Computed values

KH(110) (Fm3̄m) with a Ti₅Si₄(001) (P4₁2₁2) overlayer by r2SCAN+rVV10 → shortest distance across 1.90 Å, interface dipole 2.64 eV
PtSSe on MoSeS by r2SCAN+rVV10 with HSE06 band edges → electron barrier from the lower sheet into the upper 0.425 eV
zinc-blende CdS (F-43m) by HSE06 → computed band gap 2.14 eV; vs experimental value: band gap = 2.42 eV (sphalerite, 298 K)
CuAu(101) on Ta2O5(100) (B-type pentoxide structure) by r2SCAN+rVV10 (remark: this method failed a lab check: a work of adhesion's change between two substrates) → work of separation 0.830 J/m², work of adhesion (at most twice the metal's surface energy) 0.834 J/m², contact angle 114 degrees
monolayer MoS₂/Au(100) by r2SCAN+rVV10 → unrelaxed work of separation 0.723 J/m², spacing 2.68 Å, work function of the contact 5.20 eV, change of vacuum level on adding the sheet -0.306 eV
Ca₃AsN(100) (Pnma) with a NaF(100) (Fm3̄m) overlayer by r2SCAN+rVV10 → work of separation 0.450 J/m², shortest distance across 2.28 Å, interface dipole -0.786 eV
Ag(111) on In2O3(110) (bixbyite structure) by r2SCAN+rVV10 with HSE06 band edges → electron barrier 0.187 eV; vs experimental value: Ag on In2O3: Schottky barrier for electrons = 0.22 eV (single crystal, melt-grown, cleaved in ultrahigh vacuum)
VB(010) (Cmcm) with an In(001) (I4/mmm) overlayer, fit 2 by r2SCAN+rVV10 → work of separation 3.04 J/m², shortest distance across 2.64 Å, contact potential 0.130 eV
Ba₄Sb₂O(001) (I4/mmm) grown on La₂O₃(011̄1) (P3̄m1) by r2SCAN+rVV10 with HSE06 band edges → valence offset (film less substrate) 3.09 eV, conduction offset (film less substrate) -1.23 eV
Pm-3n Mo3Si(111) on I41/amd Sn(101) by r2SCAN+rVV10 → work of separation 3.09 J/m², shortest distance across 2.72 Å, contact potential 0.0643 eV
SnO₂(100) (P4₂/mnm) with a PtSb(101̄0) (P6₃/mmc) overlayer by r2SCAN+rVV10 → shortest distance across 2.09 Å, interface dipole -1.43 eV
YCuS₂(100) (Pnma) with a Na(110) (Im3̄m) overlayer by r2SCAN+rVV10 → shortest distance across 2.69 Å, interface dipole -0.812 eV
Rh(111)/Sr₂TiO₄(001) interface by r2SCAN+rVV10 → spacing 2.40 Å
weberite-type Y₃TaO₇ (C222₁, No. 20) by r2SCAN → density 6.35 g/cm³, energy above competing phases -12 meV/atom, cohesive energy 7.37 eV/atom
Ho₂O₂Se(011̄1) (P3̄m1) with a Rh(100) (Fm3̄m) overlayer by r2SCAN+rVV10 (remark: this method failed a lab check: work of separation) → work of separation 1.83 J/m²
Bi₂Se₃O₁₀(100) (C2/c) with an Au(111) (Fm3̄m) overlayer, fit 2 by r2SCAN+rVV10 (remark: this method failed a lab check: work of separation) → work of separation 0.279 J/m²